Simulation summary

O-vacancy defect near the interface of an amorphous Al<sub>2</sub>O<sub>3</sub> film on amorphous SiO<sub>2</sub>, 0.5 Å into the amorphous Al2O3 from interface 2, at a site bonded to 3 Al by DFT (r2SCAN) (remark: one site in one model; shallow levels aren't counted; includes a wider rearrangement of the stack; a lower structure may be missing) => stable charge state at the VBM of amorphous Al<sub>2</sub>O<sub>3</sub> 2 e, stable defect charge for the Fermi level at the bottom of the conduction band of amorphous Al<sub>2</sub>O<sub>3</sub> 0.00 e